Computed values

Task: estimate the PBEsol result for a (11-20) slab of PdS (palladium monosulfide) in P6_3/mmc (10.8 Å thick layer).
Answer: work function 5.2 eV